* trigonal Li₂SnF₆ (P3̄1m): SCAN V/N 10.5 A^3/atom
* orthorhombic CdZr₃N (Pmmm): r2SCAN+rVV10 enthalpy of formation -0.91 eV/atom